Simulation summary

SnSi3O8 in P3m1; PBE0@PBE; calculated band gap 5.7 eV
aluminum oxyiodide in Pmmn; HSE06@PBE; calculated band gap 3.1 eV
Pb2CdF6 in I4/mmm; HSE06@PBE; calculated band gap 5.2 eV
InGaS2 in P-3m1; optB88-vdW; calculated band gap 0.6 eV